{"compound": "MoB", "space_group": "I4₁/amd, no. 141", "system": "averaged over orientations, single crystal with fully diffuse surfaces", "method": "PBEsol + a Boltzmann size-effect model", "remark": "not checked against measurements; its bulk resistivity comes from a calculation that missed its lab check", "thin-film resistivity at 295 K (5 nm thick) [μΩ cm]": 23.4, "thin-film resistivity at 295 K (10 nm thick) [μΩ cm]": 18.3, "thin-film resistivity at 295 K (20 nm thick) [μΩ cm]": 15.6, "thin-film resistivity at 295 K (50 nm thick) [μΩ cm]": 14.1}
{"compound": "MoPt2-type WPt₂", "system": "(010) top surface, current in that plane and perpendicular to [100], single crystal with fully diffuse surfaces", "method": "r2SCAN + a Boltzmann size-effect model", "remark": "not checked against measurements; its bulk resistivity comes from a calculation that missed its lab check", "thin-film resistivity at 295 K (5 nm thick) [μΩ cm]": 62.9, "thin-film resistivity at 295 K (10 nm thick) [μΩ cm]": 50.2, "thin-film resistivity at 295 K (20 nm thick) [μΩ cm]": 43.7}
{"compound": "LuCu2", "space_group": "Imma", "system": "(111) top surface, current in that plane and perpendicular to [1-10], single crystal with fully diffuse surfaces", "method": "r2SCAN + a Boltzmann size-effect model", "remark": "not checked against measurements; its bulk resistivity comes from a calculation that missed its lab check", "thin-film resistivity at 295 K (5 nm thick) [μΩ cm]": 39.0, "thin-film resistivity at 295 K (10 nm thick) [μΩ cm]": 31.7, "thin-film resistivity at 295 K (20 nm thick) [μΩ cm]": 27.8}